Computed values

[HSE06 on r²SCAN+rVV10 geometries] GaN with 8.33% cation-site Gd doping in the layered-hexagonal (h-BN-type) phase, layers held planar, epitaxially strained to the (0001) plane of the wurtzite phase at -2% biaxial strain, single Ga44Gd4N48 SQS (remark: not checked against measurements; 4f levels left out): highest filled level relative to the wurtzite film's (aligned at the anions) = -0.03 eV, lowest empty level relative to the wurtzite film's (aligned at the anions) = -0.39 eV
[HSE06 on r²SCAN+rVV10 geometries] Al0.75Sc0.25N with 8.33% cation-site Y doping in the layered-hexagonal (h-BN-type) phase, layers held planar, epitaxially strained to the (0001) plane of the wurtzite phase at +3% biaxial strain, single Al32Sc12Y4N48 SQS (remark: not checked against measurements): highest filled level relative to the wurtzite film's (aligned at the anions) = 0.89 eV, lowest empty level relative to the wurtzite film's (aligned at the anions) = -0.39 eV
[HSE06 on r²SCAN+rVV10 geometries] Al0.67Sc0.33N with 16.7% cation-site B doping in the layered-hexagonal (h-BN-type) phase, layers held planar, epitaxially strained to the (0001) plane of the wurtzite phase at +2% biaxial strain, single Al24Sc16B8N48 SQS (remark: not checked against measurements): highest filled level relative to the wurtzite film's (aligned at the anions) = 0.60 eV, lowest empty level relative to the wurtzite film's (aligned at the anions) = 0.25 eV
[HSE06 on r²SCAN+rVV10 geometries] Al0.67Sc0.33N with 8.33% cation-site Y doping in the layered-hexagonal (h-BN-type) phase, layers held planar, epitaxially strained to the (0001) plane of the wurtzite phase at -1% biaxial strain, single Al28Sc16Y4N48 SQS (remark: not checked against measurements): highest filled level relative to the wurtzite film's (aligned at the anions) = 1.31 eV, lowest empty level relative to the wurtzite film's (aligned at the anions) = -0.86 eV
[HSE06 on r²SCAN+rVV10 geometries] AlN with 50% cation-site Sc doping in the layered-hexagonal (h-BN-type) phase, layers held planar, epitaxially strained to the (0001) plane of the wurtzite phase at 0% biaxial strain, single Al24Sc24N48 SQS (remark: not checked against measurements): highest filled level relative to the wurtzite film's (aligned at the anions) = 0.98 eV, lowest empty level relative to the wurtzite film's (aligned at the anions) = -0.59 eV
[HSE06 on r²SCAN+rVV10 geometries] GaN with 8.33% cation-site B doping in the layered-hexagonal (h-BN-type) phase, layers held planar, epitaxially strained to the (0001) plane of the wurtzite phase at -1% biaxial strain, single Ga44B4N48 SQS (remark: not checked against measurements): highest filled level relative to the wurtzite film's (aligned at the anions) = -0.21 eV, lowest empty level relative to the wurtzite film's (aligned at the anions) = -0.13 eV
[HSE06 on r²SCAN+rVV10 geometries] AlN with 8.33% cation-site Gd doping in the layered-hexagonal (h-BN-type) phase, layers held planar, epitaxially strained to the (0001) plane of the wurtzite phase at -2% biaxial strain, single Al44Gd4N48 SQS (remark: not checked against measurements; 4f levels left out): highest filled level relative to the wurtzite film's (aligned at the anions) = 0.98 eV, lowest empty level relative to the wurtzite film's (aligned at the anions) = -0.17 eV
[HSE06 on r²SCAN+rVV10 geometries] Al0.67Sc0.33N with 16.7% cation-site La doping in the layered-hexagonal (h-BN-type) phase, layers held planar, epitaxially strained to the (0001) plane of the wurtzite phase at -3% biaxial strain, single Al24Sc16La8N48 SQS (remark: not checked against measurements): highest filled level relative to the wurtzite film's (aligned at the anions) = 0.18 eV, lowest empty level relative to the wurtzite film's (aligned at the anions) = -0.16 eV
[HSE06 on r²SCAN+rVV10 geometries] AlN with 33.3% cation-site Gd doping in the layered-hexagonal (h-BN-type) phase, layers held planar, epitaxially strained to the (0001) plane of the wurtzite phase at -2% biaxial strain, single Al32Gd16N48 SQS (remark: not checked against measurements; 4f levels left out): highest filled level relative to the wurtzite film's (aligned at the anions) = 0.37 eV, lowest empty level relative to the wurtzite film's (aligned at the anions) = -0.62 eV
[HSE06 on r²SCAN+rVV10 geometries] (Ca, Si) co-doped layered hexagonal AlN with 8.33% Ca and 8.33% Si on the cation sites, layers held flat, epitaxially strained to the (0001) plane of the wurtzite phase at -1% biaxial strain, single Al40Ca4Si4N48 SQS (remark: not checked against measurements): highest filled level relative to the wurtzite film's (aligned at the anions) = 0.77 eV, lowest empty level relative to the wurtzite film's (aligned at the anions) = 0.57 eV
[HSE06 on r²SCAN+rVV10 geometries] Al0.75Sc0.25N with 8.33% cation-site B doping in the layered-hexagonal (h-BN-type) phase, layers held planar, epitaxially strained to the (0001) plane of the wurtzite phase at +1% biaxial strain, single Al32Sc12B4N48 SQS (remark: not checked against measurements): highest filled level relative to the wurtzite film's (aligned at the anions) = 0.28 eV, lowest empty level relative to the wurtzite film's (aligned at the anions) = -0.09 eV
[HSE06 on r²SCAN+rVV10 geometries] GaN with 16.7% cation-site La doping in the layered-hexagonal (h-BN-type) phase, layers held planar, epitaxially strained to the (0001) plane of the wurtzite phase at -2% biaxial strain, single Ga40La8N48 SQS (remark: not checked against measurements): highest filled level relative to the wurtzite film's (aligned at the anions) = 0.12 eV, lowest empty level relative to the wurtzite film's (aligned at the anions) = -0.39 eV
[HSE06 on r²SCAN+rVV10 geometries] Al0.67Sc0.33N with 8.33% cation-site La doping in the layered-hexagonal (h-BN-type) phase, layers held planar, epitaxially strained to the (0001) plane of the wurtzite phase at +2% biaxial strain, single Al28Sc16La4N48 SQS (remark: not checked against measurements): highest filled level relative to the wurtzite film's (aligned at the anions) = 0.81 eV, lowest empty level relative to the wurtzite film's (aligned at the anions) = -0.74 eV
[HSE06 on r²SCAN+rVV10 geometries] AlN with 16.7% cation-site Lu doping in the layered-hexagonal (h-BN-type) phase, layers held planar, epitaxially strained to the (0001) plane of the wurtzite phase at +1% biaxial strain, single Al40Lu8N48 SQS (remark: not checked against measurements): highest filled level relative to the wurtzite film's (aligned at the anions) = 1.41 eV, lowest empty level relative to the wurtzite film's (aligned at the anions) = -0.03 eV
[HSE06 on r²SCAN+rVV10 geometries] layered hexagonal (held flat) ZnO with Mg on 33.3% of the cation sites, clamped to the wurtzite phase's (0001) plane at -3% biaxial strain, one quasi-random Zn32Mg16O48 cell (remark: not checked against measurements): highest filled level relative to the wurtzite film's (aligned at the anions) = -0.02 eV, lowest empty level relative to the wurtzite film's (aligned at the anions) = -0.24 eV
[HSE06 on r²SCAN+rVV10 geometries] layered hexagonal (held flat) Al0.75Sc0.25N with Ga on 16.7% of the cation sites, clamped to the wurtzite phase's (0001) plane at +1% biaxial strain, one quasi-random Al28Sc12Ga8N48 cell (remark: not checked against measurements): highest filled level relative to the wurtzite film's (aligned at the anions) = 1.23 eV, lowest empty level relative to the wurtzite film's (aligned at the anions) = -0.37 eV
[HSE06 on r²SCAN+rVV10 geometries] GaN with 33.3% cation-site Y doping in the layered-hexagonal (h-BN-type) phase, layers held planar, epitaxially strained to the (0001) plane of the wurtzite phase at +3% biaxial strain, single Ga32Y16N48 SQS (remark: not checked against measurements): highest filled level relative to the wurtzite film's (aligned at the anions) = 0.45 eV, lowest empty level relative to the wurtzite film's (aligned at the anions) = 0.12 eV
[HSE06 on r²SCAN+rVV10 geometries] AlN with 33.3% cation-site In doping in the layered-hexagonal (h-BN-type) phase, layers held planar, epitaxially strained to the (0001) plane of the wurtzite phase at +1% biaxial strain, single Al32In16N48 SQS (remark: not checked against measurements): highest filled level relative to the wurtzite film's (aligned at the anions) = 0.65 eV, lowest empty level relative to the wurtzite film's (aligned at the anions) = 0.39 eV
[HSE06 on r²SCAN+rVV10 geometries] GaN with 50% cation-site Sc doping in the layered-hexagonal (h-BN-type) phase, layers held planar, epitaxially strained to the (0001) plane of the wurtzite phase at +2% biaxial strain, single Ga24Sc24N48 SQS (remark: not checked against measurements): highest filled level relative to the wurtzite film's (aligned at the anions) = 0.57 eV, lowest empty level relative to the wurtzite film's (aligned at the anions) = -0.37 eV
[HSE06 on r²SCAN+rVV10 geometries] GaN with 8.33% cation-site Lu doping in the layered-hexagonal (h-BN-type) phase, layers held planar, epitaxially strained to the (0001) plane of the wurtzite phase at +1% biaxial strain, single Ga44Lu4N48 SQS (remark: not checked against measurements): highest filled level relative to the wurtzite film's (aligned at the anions) = 0.43 eV, lowest empty level relative to the wurtzite film's (aligned at the anions) = 0.25 eV
[HSE06 on r²SCAN+rVV10 geometries] ZnO with 50% cation-site Mg doping in the layered-hexagonal (h-BN-type) phase, layers held planar, epitaxially strained to the (0001) plane of the wurtzite phase at +1% biaxial strain, single Zn24Mg24O48 SQS (remark: not checked against measurements): highest filled level relative to the wurtzite film's (aligned at the anions) = 0.25 eV, lowest empty level relative to the wurtzite film's (aligned at the anions) = 0.56 eV
[HSE06 on r²SCAN+rVV10 geometries] GaN with 8.33% cation-site Sc doping in the layered-hexagonal (h-BN-type) phase, layers held planar, epitaxially strained to the (0001) plane of the wurtzite phase at -1% biaxial strain, single Ga44Sc4N48 SQS (remark: not checked against measurements): highest filled level relative to the wurtzite film's (aligned at the anions) = 0.24 eV, lowest empty level relative to the wurtzite film's (aligned at the anions) = 0.20 eV